We ran MACE-MPA-0 (machine-learned potential) on CaCu2Sn2 (space group C2/m, #12) (-0.5% strain applied along the [001] axis) and found that its volume per atom is 21.8 A^3/atom.